First-principles data

Compound, System, Method, Remark, P-H distance at the transition state (a bond that the reaction forms) [Å], P-H distance at the transition state (a bond that the reaction breaks) [Å], "P-In distance at the transition state (a bond that the reaction breaks, shorter of two) [Å]", "P-In distance at the transition state (a bond that the reaction breaks, longer of two) [Å]", Lower bound on the transition state's imaginary frequency [cm-1]
(110)-oriented InP with a clean surface, "etch step *PH2 + *PH → *P + PH3(g) (PH3 forming from PH2 and a neighbouring PH; once the site has reacted with 3 HBr), 1.47 nm² surface cell", r2SCAN+rVV10, the reference surface relaxed to a lower form; the saddle covers only a later part of the step, 1.72, 1.76, 2.58, 5.15, 768